First-principles data

Calculations on LuYO$_{3}$ [R32] with PBE (remark: without LO-TO splitting) yield a top zone-centre optical mode of 576 cm-1.